Computed values

Calculations on a free-standing (110) slab of cubic (Fm-3m) ZrO2 with 5 cation layers (adsorbate-free, no symmetry breaking allowed) with r2SCAN+rVV10 (remark: not checked against measurements; keeps its phase only while its symmetry is held) yield a tensile surface stress along the 5.08 Å in-plane lattice vector (compression negative) of -1.83 N/m, a surface stress component perpendicular to the 5.08 Å axis (positive in tension) of 5.97 N/m and a shear surface stress along the 5.08 Å cell edge (absolute value) of 0.02 N/m.